r2SCAN meta-GGA gives RbNa2TaO4 in I-42m a lattice thermal conductivity along the a axis at 300 K from the Boltzmann transport equation with r2SCAN of 3.15 W/(m·K), a lattice thermal conductivity along the b axis at 300 K (BTE, r2SCAN) of 3.15 W/(m·K), a κph ∥ c (300 K, BTE, r2SCAN) of 2.14 W/(m·K), a Λ50 at 300 K (phonon BTE, r2SCAN) of 16.2 nm, an isotropic average of the lattice thermal conductivity tensor at 300 K without isotopic disorder (phonon Boltzmann equation, r2SCAN meta-GGA) of 2.81 W/(m·K) and a 4ph scattering rate Γ_4ph normalised by the total rate for heat-carrying modes at 300 K (BTE with r2SCAN force constants) of 12.6 %. an independent-particle absorption spectrum (r²SCAN, shifted to HSE06's gap) gives MgGe(BO3)2 in R-3 a computed absorption onset offset E_onset − Eg of 0.15 eV, a double refraction for 589 nm light of 0.083 and an index of refraction at 589 nm of 1.75.